Computed values

HSE run on tetragonal Rb2TaSCl5 in I4mm, #107, neutral missing Cl atom (5-fold site), periodic cell with 36 atoms finished: calculated widest gap near the Fermi level = 2.917 eV, calculated gap between filled and empty levels = 0.252 eV, largest spin moment on one atom = 0.539 μB